First-principles data

r2SCAN meta-GGA gives Al4In3AgSr2 (P-4m2) an average net Bader charge per Sr atom of 1.37 e, an average net Bader charge per Ag atom of -1.02 e, an average net Bader charge per In atom of -1.23 e and an average net Bader charge per Al atom of 0.49 e.
r2SCAN+rVV10 gives PbTl3Rb3Cl8 (R-3m) an average net Bader charge per Rb atom of 0.86 e, an average net Bader charge per Tl atom of 0.74 e, an average net Bader charge per Pb atom of 1.31 e and an average net Bader charge per Cl atom of -0.76 e.
r2SCAN meta-GGA gives Y6P3TeSe2 (C2/m) an average net Bader charge per Y atom of 1.78 e, an average net Bader charge per P atom of -2.08 e, an average net Bader charge per Te atom of -1.42 e and an average net Bader charge per Se atom of -1.50 e.
r2SCAN meta-GGA gives GaZnAg3 (C2/m) an average net Bader charge per Ag atom of -0.14 e, an average net Bader charge per Zn atom of 0.21 e and an average net Bader charge per Ga atom of 0.20 e.
r2SCAN+rVV10 predicts that C9H13NO6 (P21) has an average net Bader charge per C atom of 0.75 e, an average net Bader charge per H atom of 0.11 e, an average net Bader charge per O atom of -1.18 e and an average net Bader charge per N atom of -1.14 e.
r2SCAN meta-GGA gives GaFeTa (Imma) an average net Bader charge per Ta atom of 0.73 e, an average net Bader charge per Fe atom of -0.33 e and an average net Bader charge per Ga atom of -0.40 e.
r2SCAN meta-GGA gives In2AuCa3 (P4/mmm) an average net Bader charge per Ca atom of 1.33 e, an average net Bader charge per Au atom of -1.56 e and an average net Bader charge per In atom of -1.22 e.
r2SCAN meta-GGA gives SnPtPdNi (P4/nmm) an average net Bader charge per Ni atom of 0.07 e, an average net Bader charge per Pd atom of -0.22 e, an average net Bader charge per Pt atom of -0.72 e and an average net Bader charge per Sn atom of 0.86 e.
r2SCAN meta-GGA gives CuO5Se (P21/c) an average net Bader charge per Cu atom of 1.24 e, an average net Bader charge per Se atom of 2.07 e and an average net Bader charge per O atom of -0.66 e.
r2SCAN+U predicts that CuCsBrF2 (Cmcm) has an average net Bader charge per Cs atom of 0.91 e, an average net Bader charge per Cu atom of 1.21 e, an average net Bader charge per Br atom of -0.59 e and an average net Bader charge per F atom of -0.77 e.
r2SCAN+U gives CrFeNiO4 (P21) an average net Bader charge per Ni atom of 1.34 e, an average net Bader charge per Fe atom of 1.91 e, an average net Bader charge per Cr atom of 1.86 e and an average net Bader charge per O atom of -1.27 e.
r2SCAN meta-GGA gives Au3RuY4 (P4/mmm) an average net Bader charge per Y atom of 1.67 e, an average net Bader charge per Ru atom of -1.74 e and an average net Bader charge per Au atom of -1.65 e.